Task: estimate the r2SCAN+rVV10 result for the reaction SiHCl3(g) → SiHCl2* + Cl* (dissociative adsorption; the two halves go to the two atoms of one dimer) at whichever two nearby dimer atoms give the lowest path (bare Ge and bare Ge) on clean strained Ge(001)-(2×1), ε_∥ = −1.5% (2.48 nm² cell).
Answer: transition-state interatomic distance of the Si–Ge bond made in the reaction 2.71 Å, transition-state interatomic distance of the Cl–Ge bond made in the reaction 2.57 Å, TS bond length of the Si–Cl bond that is cleaved 2.19 Å and lower bound on the size of the imaginary frequency along the reaction coordinate at the TS 40 1/cm

Q: What does r2SCAN+rVV10 give for the reaction Si2H6(g) → SiH3* + SiH3* (dissociative adsorption) at the two atoms of one dimer (bare Ge and bare Ge) on Si0.5Ge0.5(001)-(2×1) with H background coverage around the reaction site, fully strained to Si (−2.0%) (2.36 nm² cell) (remark: one random arrangement of the alloy)?
A: The distance between Si and Ge at the transition state, the shorter of two bonds the reaction forms is 2.77 Å, the distance between Si and Ge at the transition state, the longer of two bonds the reaction forms is 3.37 Å, the transition-state interatomic distance of the Si–Si bond broken in the reaction is 2.50 Å and the lower bound on the size of the imaginary frequency along the reaction coordinate at the TS is 109 1/cm.